[HSE06 hybrid DFT] tetragonal PdBiSb (P4/nmm): calculated bandgap energy = 0.0 eV
[HSE06 hybrid DFT] monoclinic C13H14BrNO3 (C2): calculated bandgap energy = 5.3 eV
[GW (G0W0 from r2SCAN)] monoclinic CsIn5S8 (C2/m): calculated bandgap energy = 2.5 eV
[HSE06 hybrid DFT] Na4Mn3CrS8 (C2/m): calculated bandgap energy = 0.1 eV
[HSE06 hybrid DFT] orthorhombic PbZnNiO4 (Imma): calculated bandgap energy = 1.5 eV
[r2SCAN+rVV10] monoclinic Cs3AcU2Te6 (C2/m): calculated bandgap energy = 0.4 eV
[HSE06 hybrid DFT] cubic Rb4PbNp3O12 (Im-3m): calculated bandgap energy = 3.1 eV
[HSE06 hybrid DFT] orthorhombic RbAuUSe3 (Cmcm): calculated bandgap energy = 1.9 eV